We ran DFT (PBEsol) on La<sub>4</sub>Al<sub>3</sub>Ga in C2/m, No. 12 and found that its density of states within about 0.4 eV of the Fermi level is 0.672 states/eV per atom, its shear modulus (Hill average) is 34.61 GPa, its Young's modulus (Hill average) is 86.35 GPa, its highest zone-centre vibration of the computed cell is 315.0 cm⁻¹, its energy of mixing from LaAl and LaGa in the Cmcm structure is 9.862 meV/atom and its Poisson's ratio (Hill average) is 0.247. When CaMg<sub>6</sub>Y in P4/mmm, No. 123 is calculated with r2SCAN meta-GGA, the density of states within about 0.4 eV of the Fermi level is 0.686 states/eV per atom. When Sr<sub>2</sub>Pd<sub>3</sub>InSn<sub>4</sub> in P-4m2, No. 115 is calculated with r2SCAN+D3(BJ), the density of states within about 0.4 eV of the Fermi level is 0.406 states/eV per atom. We ran HSE06 hybrid DFT on neutral N<sub>i</sub> in MnIr<sub>8</sub> in I4/mmm, No. 139 (calculated in a cell of 27 atoms) and found that its density of states within about 0.4 eV of the Fermi level is 0.592 states/eV per atom, its spin polarisation near the Fermi level is 15.92 %, its net spin moment of the cell is 2.602 μB and its largest spin moment on one atom is 3.843 μB. We ran r2SCAN+SOC on PdNiGe in P4/nmm, No. 129 and found that its density of states within about 0.4 eV of the Fermi level is 0.212 states/eV per atom. We ran r2SCAN meta-GGA on a neutral Zr vacancy (next to 8 Rh) in Zr3RuRh2 in P4/mmm (24-atom cell) and found that its density of states within about 0.4 eV of the Fermi level is 0.655 states/eV per atom. We ran BEEF-vdW on Rh<sub>2</sub>Sn in Pnma, No. 62 and found that its density of states within about 0.4 eV of the Fermi level is 0.742 states/eV per atom. When HfFeCoGa in F-43m, No. 216 is calculated with r2SCAN meta-GGA, the density of states within about 0.4 eV of the Fermi level is 0.289 states/eV per atom.